Computed values

| Formula | Case | Functional | Remark | Result |
|---|---|---|---|---|
| m-ZrO2 | substitutional Y impurity at the Zr site (Y_Zr), +1 charge state, S = 1, near-C1 symmetry | r²SCAN on HSE06 geometries | a lower, rearranged state exists | net spin on all the O atoms 2.08 electrons; net spin on all the Y atoms -0.01 electrons; net spin on all the Zr atoms -0.07 electrons |
| ZnO | complex formed by a substitutional S impurity at the O site and a substitutional S impurity at the O site (S_O–S_O), spin-1/2 center with charge +1, near-Cs symmetry | DD-PBE0 on HSE06 geometries | this charge is never the stable one | net spin on all the O atoms 0.19 electrons; net spin on all the S atoms 0.69 electrons; net spin on all the Zn atoms 0.12 electrons |